First-principles data

When a Ga atom (bonded to 4 O; 3.25 Å from the defect) at interstitial H (charge +1; as a hydroxyl; nearest metals Ga at 2.4 Å, Ga at 2.7 Å, Ga at 3.1 Å, Ga at 3.3 Å and Ga at 3.3 Å) in glassy Ga₂O₃ is calculated with LAK on r2SCAN geometries (remark: such values missed their lab check; a learned potential made the glass), the quadrupole coupling C_Q of ⁷¹Ga is 25.3 MHz.

We ran LAK on r2SCAN geometries on a Ga atom (neighbours O at 1.80, 1.82, 1.88 and 1.95 Å; nearest metal In at 2.98 Å; 2.46 Å from the defect) at interstitial H (charge +1; as a hydroxyl; nearest metals Ga at 2.5 Å, In at 2.6 Å, In at 2.7 Å, In at 2.8 Å and In at 2.8 Å) in amorphous multicomponent oxide with In, Ga and Zn cations in a mole ratio of 3:2:1 (remark: such values missed their lab check; a learned potential made the glass; the sign means little, as η is near 1) and found that its quadrupole coupling C_Q of ⁷¹Ga is 23.9 MHz and its field-gradient asymmetry η is 0.93.

When a Ga atom (neighbours O at 1.87, 1.87, 1.95, 1.98 and 2.20 Å; nearest metal Ga at 2.89 Å; 2.14 Å from the defect) at an O vacancy (charge +2; the missing O was bonded to 2 In and 2 Ga; nearest metals Ga at 2.0 Å, Ga at 2.1 Å, In at 2.4 Å, In at 2.5 Å and Ga at 3.2 Å) in amorphous In-Ga oxide (In:Ga = 1:1) is calculated with HSE06 on r2SCAN geometries (remark: such values missed their lab check; a learned potential made the glass), the quadrupole coupling C_Q of ⁷¹Ga is -25.4 MHz and the field-gradient asymmetry η is 0.08.

When a Ga atom (bonded to 4 O; 3.84 Å from the defect) at interstitial H (charge +1; as a hydroxyl; nearest metals Ga at 2.4 Å, In at 2.6 Å, Ga at 2.7 Å, Ga at 2.9 Å and Ga at 3.0 Å) in non-crystalline In-Ga oxide of metal composition In:Ga = 1:5 is calculated with LAK on r2SCAN geometries (remark: such values missed their lab check; a learned potential made the glass), the quadrupole coupling C_Q of ⁷¹Ga is 11.5 MHz.